Computed values

HfTiSn2O8 in P3m1; DFT (PBEsol) (remark: doubtful: the cell and its end members may not have kept one structure); enthalpy of mixing ΔH_mix from the P3m1 end members HfTi3O8 and HfSn3O8: -22.77 meV per atom